Fe2CoPtNi2 (110) surface [P4mm], 3.6 Å thick / DFT-HSE06 (remark: doubtful: it includes the strain energy of another functional's geometry) / E_surf: 1.81 J/m^2
AuCu5 (100) surface [Cmmm], 7.3 Å thick / r²SCAN+SOC / E_surf: 1.63 J/m^2
Ag2Cu5 (001) surface [I4/mmm], 11.9 Å thick / DFT-PBEsol / E_surf: 1.10 J/m^2
In3Ga2P4Sb (010) surface [Cm], 8.2 Å thick / HISS (remark: doubtful: it includes the strain energy of another functional's geometry) / E_surf: 0.71 J/m^2